{"compound": "freestanding anatase (I41/amd) TiO2 (101) slab with 6 cation layers", "system": "unpassivated slab, 2×1 in-plane supercell, 1 La in place of Ti and 1 H interstitial per 39 Å², dopants in the outermost cation plane", "method": "r2SCAN on r2SCAN+rVV10 geometries", "remark": "the same calculation in r2SCAN+rVV10 missed its lab check", "segregation energy relative to the film center (negative if favorable) [eV per La]": -1.426}
{"compound": "a free-standing (111) film of 6 cation layers cut from cubic (fluorite, Fm-3m) CeO2", "system": "1×2 cell, bare, doped with 2 La for Ce and 1 O vacancy per 102 Å² cell, dopants in the outermost cation layer", "method": "r2SCAN+rVV10", "remark": "this method missed its lab check", "segregation energy relative to the film center (negative if favorable) [eV per La]": -0.555}